Computed values

DFT-r2SCAN run on SrY2RhO6 (space group P21/c) finished: largest spin moment within a sphere = 0.55 μB, best other order less best altermagnet = -5.0 meV per magnetic atom
DFT-r2SCAN run on ScCo2RhB (space group P4/mmm) finished: largest spin moment within a sphere = 1.13 μB, best other order less best altermagnet = -105 meV per magnetic atom
DFT-r2SCAN run on VCo5Ga4 (space group #123) finished: largest spin moment within a sphere = 1.32 μB
DFT-r2SCAN run on Y2CoSb (space group P21/m) finished: largest spin moment within a sphere = 1.61 μB